the reaction Mo((CH3)3CN)2(N(CH3)2)2* → Mo(CH3C(CH2)(CH3)N)((CH3)3CN)(N(CH3)2)2* + H* on Mo(110) precovered with 3.4 C2H5 per nm², 1.75 nm² cell by harmonic transition-state theory on rev-vdW-DF2 (remark: this method missed its lab check on clean surfaces' barriers; the layer rearranges into a higher form than its reference, and a lower one may exist; may be too fast, as any rise to the separated fragments isn't counted) → log10 of the forward rate constant in s⁻¹ (200 °C) 6.6, log10 of the forward rate constant in s⁻¹ (300 °C) 7.7, log10 of the forward rate constant in s⁻¹ (400 °C) 8.4, log10 of the reaction probability per collision from the gas (300 °C, if the layer doesn't block it) 0.0
amorphous InGaZnO4 of low density (5.53 g/cm³), O atom (bonded to 1 Ga and 2 Zn; 2.54 Å from the defect) at an O vacancy holding one H (charge -1; as H on metal; the missing O was bonded to 1 Ga and 2 Zn; nearest metals Zn at 1.8 Å, Zn at 2.5 Å, Ga at 2.7 Å, Zn at 3.4 Å and Ga at 3.8 Å) by LAK on r2SCAN geometries (remark: such values missed their lab check; a learned potential made the glass; metals trap two of the electrons, and in HSE06 such forms are almost never as stable as charge +1) → quadrupole coupling C_Q of ¹⁷O 4.20 MHz
bare tungsten(110), dicarbonyl(methylcyclopentadienyl)(nitrosyl)molybdenum adsorbed on a full inhibitor layer of butanethiol (bound by BuSH → C4H9* + S* + ½ H2; 2.7 per nm²), less one molecule per cell,, 1.48 nm² cell by r2SCAN+rVV10 → shortest distance from the molecule's H to the surface's W 2.63 Å, height of the precursor's Mo above the undisturbed layer's top heavy atom 0.9 Å, net Bader charge of the adsorbed molecule -0.07 e
pair of neutral Ru and Xe atoms in vacuum, lowest electronic state found, relative to the separate atoms by scalar-relativistic MP2 (remark: not checked against measurements) → interaction energy (1.5 Å apart) 32.58 eV, interaction energy (1.6 Å apart) 21.33 eV, interaction energy (1.8 Å apart) 8.835 eV, interaction energy (2 Å apart) 3.290 eV, interaction energy (2.2 Å apart) 1.140 eV, interaction energy (2.4 Å apart) 0.407 eV